Calculated properties

the gas-phase dissociative ionization e⁻ + Mn(MeCp)(CO)3 → Mn(MeCp)(CO)2 + CO⁺ + 2 e⁻ / PBE0-D3(BJ)//ωB97X-D3(BJ) (remark: the double hybrid and the other functionals disagree; a ground state's spin is unsure) / thermochemical threshold at 0 K 16.02 eV
slab model of the orthorhombic Pca21 ZrO2 (011) surface (free-standing, 8 cation layers), polar along c, unpassivated, lateral cell optimized, areas and face polarities as cut / r2SCAN on r2SCAN+rVV10 geometries (remark: not checked against measurements) / parent-crystal ΔE vs. bulk monoclinic (P21/c) 50.0 meV per cation
O-deficient, Zn-doped monoclinic Hf0.5Zr0.5O2 (P21/c), 3.12% of cation sites holding Zn and 1.56% of O sites empty for charge neutrality, -2% biaxial strain relative to the polar phase's (001) plane, lowest-energy orientation for this phase, one Zr16Hf15ZnO63 SQS cell / r2SCAN (remark: not checked against measurements) / min(apc, bpc, cpc) 4.948 Å / intermediate pseudocubic lattice parameter 5.155 Å / longest pseudocubic axis 5.385 Å
Si substituting for W at the coincidence interface of tetragonal WSi2(110) with Ta-terminated WC-type TaN(0001), one antisite atom per 0.71 nm², matched at 4:9 surface cells, rotated by 0.2°, TaN strained by 3.1% and 2.3% / r2SCAN (remark: not checked against measurements; an idealized interface, with no sites tried inside the TaN; the host has moments that may be an artifact; the conductor would break within itself first) / ΔE_seg (free surface) for an antisite atom moving from a bulk WSi2 substitutional site onto the WSi2 fracture surface, negative if bound -4.80 eV
GaN (P63mc, #186), ordered alloy with Al substituting for 1 of 6 Ga atoms, wurtzite-type, uncharged Ga5AlN6 cell in space group P31m, under pure shear stress along [-12-10] on (10-10), remaining stresses relaxed / RPBE / true stress in shear at 1.4% strain 1.47 GPa / true stress in shear at 3.5% strain 3.66 GPa / true stress in shear at 7% strain 7.17 GPa / true stress in shear at 10.5% strain 10.4 GPa / true stress in shear at 14% strain 13.2 GPa / true stress in shear at 17.5% strain 15.6 GPa
isolated B⁰–C⁰ atom pair, lowest state found, impact parameter b = 0, vs. Ecm / scalar-relativistic LDA (remark: not checked against measurements) / minimum approach distance at an energy of 1 eV 1.021 Å / minimum approach distance at an energy of 3 eV 0.979 Å / minimum approach distance at an energy of 10 eV 0.878 Å / minimum approach distance at an energy of 30 eV 0.724 Å / minimum approach distance at an energy of 100 eV 0.4868 Å / minimum approach distance at an energy of 300 eV 0.3136 Å
bcc Mo(110) / Zr-terminated CuAl2-type Zr2Si(110) junction, from bottom to top, 10:3 cell coincidence, strain no more than 1.5%, close-packed rows aligned / PBEsol + Landauer transport (remark: the same calculation in r2SCAN missed its lab check on sharp joins of pure metals; an idealized interface) / resistance-area product 3.75 fΩ m² / average electron reflection coefficient, incident from the bottom Mo 85.2 % / average electron reflection probability on incidence from the upper Zr2Si 44.1 % / Landauer conductance per unit area 0.1723 ×10¹⁵ S/m²
methyl-functionalized amorphous SiO2 (model of SiOCH) with 2.8 Si-CH3/nm² and 1.4 OH/nm², reaction [C5H9O2]* + Ru(EtCp)2 → EtCp* + [C5H9O2]Ru(EtCp) (Ru(EtCp)2 = bis(ethylcyclopentadienyl)ruthenium) at a full inhibitor layer of pivalic acid (bound by tBuCOOH + OH* → C5H9O2* + H2O; 0.7 per nm²), 1.45 nm² supercell, gas pressure 10 Pa / transition-state theory on r2SCAN+rVV10 (remark: not checked against measurements; a higher saddle may lie on the way; from a constrained structure, not a true saddle; one patch of a glass that a learned potential made; the slab may have a lower form; with estimated vibrations) / log10 A (s⁻¹), reaction from the adsorbed state, 250 °C 13.2 / log10 of the first-order rate constant for reaction of the adsorbed species, in s⁻¹, at 250 °C -27.5
3C-SiC (space group F-43m) with 1.56% of the C atoms replaced by N (7.6×10²⁰ cm⁻³), neutral dopants arranged periodically, fixed undoped r2SCAN cell, without spin-orbit interaction / LAK on r2SCAN geometries (remark: the same calculation in HSE06 missed its lab check) / computed change in Eg on adding as many electrons to the undoped host in jellium -0.025 eV / optical mass m_opt with the donors replaced by host atoms and jellium at the same free-electron count 0.350 m₀ / unscreened Drude plasma energy with the dopants replaced by jellium at the same free-electron density 1.72 eV
an O vacancy near the interface of nitrided SiO2 on Si(001), 1.2 Å into the amorphous SiO2 from interface 1, total charge 0, reaction: Si-Si + H2 → Si-H + H-Si / r2SCAN + harmonic transition-state theory (remark: one path at one site in one model; only H's modes are counted; no tunnelling; not checked against measurements) / factor by which the forward reaction is faster with hydrogen than with deuterium at 125 °C 1.6 / factor by which the forward reaction is faster with hydrogen than with deuterium at 400 °C 1.8 / reverse H/D kinetic isotope effect at 125 °C 2.5 / reverse H/D kinetic isotope effect at 400 °C 1.9
oxygen vacancy in TiN(001)/a-ZrO2/TiN(001) stack with 5.2 extra O atoms per nm², site in the amorphous ZrO2 film with 3 Zr bonds, 6.0 Å from the electrode's outermost plane at interface 1, 8.6×10¹³ cm⁻² / r2SCAN (remark: one site in one model; the defect moves or rebonds away from this site; includes another atom's leaving its site) / defect charge state in electronic equilibrium with the electrode 2 e / number of electrons the electrode gains from the defect, from Bader analysis 0.81 / smallest Zr-Zr separation across the vacancy 3.38 Å
gaseous CuBr2, name: copper dibromide / PBE0-D3(BJ)//ωB97X-D3(BJ) (remark: not checked against measurements; the double hybrid and the other functionals disagree) / vertical first electron affinity 3.89 eV / adiabatic electron affinity (AEA) 3.92 eV / first VDE of the corresponding monoanion 4.04 eV
self-trapped hole center in the peroxide configuration (q = +2) in a-InGaZnO4 (quench rate 270 K ps⁻¹), on atoms within a few Å of an O site at the top of the valence band, originally bonded to Ga at 1.86 Å, Zn at 1.93 Å, In at 2.09 Å, Fermi level at the conduction band minimum, against the perfect film / HISS (remark: a learned potential made the glass; not checked against measurements, and a related check on crystals missed; one site in one model) / defect formation energy, q = +2 4.59 eV
COH adsorbed on Si-terminated IrSi(011) (axes b < a < c) / rev-vdW-DF2 / d(C_ads–Ir_surf), shortest 1.94 Å / r(C–O) within the adsorbate 1.31 Å / r(O–H) within the adsorbate 0.98 Å
amorphous In-Ga-Zn oxide (In:Ga:Zn = 4:2:3), H atom (neighbours Zn at 1.61 Å (which has 4 O), In at 2.05 Å (5 O); nearest O at 2.49 and 2.54 Å) at an O vacancy holding one H (charge -1; as H on metal; the missing O was bonded to 3 In and 1 Zn; nearest metals In at 1.9 Å, In at 2.2 Å, In at 2.2 Å, In at 2.4 Å and Zn at 2.9 Å) / HSE06 on r2SCAN geometries (remark: such values missed their lab check, which had only other elements; a learned potential made the glass; it may ionize in a larger cell; metals trap two of the electrons, and in HSE06 such forms are almost never as stable as charge +1) / nuclear quadrupole coupling constant C_Q of ²H 0.066 MHz / EFG tensor asymmetry 0.12
bilayer of WSSe (S-W-Se from the bottom) on WSSe (Se-W-S from the bottom) in AbA AbA stacking, sites labeled bottom to top, uppercase for anions and lowercase for cations / rev-vdW-DF2 (remark: not checked against measurements; sensitive to the choice of valence shells) / relative energy with respect to AbA BcB stacking 75.06 meV per unit cell / vertical separation between the closest atomic planes of neighboring layers 3.634 Å
2×1 reconstruction of the clean Si(001) surface, reaction PCl3(g) → PCl2* + Cl* (dissociative adsorption; the two halves go to opposite ends of two neighbouring dimers) at whichever two nearby dimer atoms give the lowest path (bare Si and bare Si), in-plane supercell area 2.36 nm² / rev-vdW-DF2//r2SCAN+rVV10 (remark: not checked against measurements) / pre-reaction adsorption energy, negative when bound -0.82 eV / reaction energy relative to the separated reactants -2.66 eV / energy of reaction from isolated reactants to product, at the best site identified -2.88 eV
dissociation of gaseous CoI(CO)2 into CoI(CO) and CO / B2GP-PLYP-D3(BJ)//ωB97X-D3(BJ) (remark: not checked against measurements) / BDE at 0 K 0.99 eV
wurtzite AlN, (0001) film at -1% biaxial strain / LDA (remark: the same calculation in r2SCAN+rVV10 missed its lab check) / electromechanical coupling coefficient k_t² 6.1 %
Cu (Fm-3m, #225), W-S complex formed by replacing two Cu atoms with one W and one S, 108-site cell, d_pair = 4.55 Å, site-to-site distance 4.37 Å, 2 host neighbors in common / RPBE on rescaled r2SCAN geometries (remark: the same calculation in r2SCAN missed its lab check on indium's pairs in Cu and Ag; the interaction reaches far, so further shells and periodic images may matter) / binding energy (positive for attraction) 0.101 eV
Ti3SiC2 (P63/mmc, #194), Ru substituting for Ti, most favorable crystallographically distinct site / PBEsol on r2SCAN geometries (remark: not checked against measurements) / dissolution energy of Ru with elemental bulk Ru and Ti as reference states 1.90 eV
Al-terminated Al3Ta(110) with an adlayer of CHC, slab cell with a surface area of 1.4 nm² / rev-vdW-DF2 (remark: not checked against measurements; the surface itself rearranges; at best metastable in rev-vdW-DF2) / ΔEf per adsorbate at 11.5 nm^-2 vs. CH4(g) and H2(g), mean 3.66 eV
O vacancy decorated with NH near the interface of amorphous HfO2 on amorphous In2O3, depth in a-HfO2 = 0.0 Å, relative to interface 1 / TASK (remark: one site in one model; shallow levels aren't counted; the passivant doesn't stay bonded at the defect; includes a wider rearrangement of the stack; its depth differs with its charge) / stable charge state at the VBM of amorphous In2O3 4 e / equilibrium defect charge in the n-type limit, EF = EC of amorphous In2O3 0.00 e
single W atom on freestanding pristine monolayer 1H-MoSe2, at the relaxed adatom position / r2SCAN+rVV10 / Bader charge of W 0.54 e / atomic moment of tungsten by Hirshfeld analysis 3.92 μB / total magnetization 6 μB / shortest W–Se interatomic distance 2.50 Å / shortest W–Mo interatomic distance 3.14 Å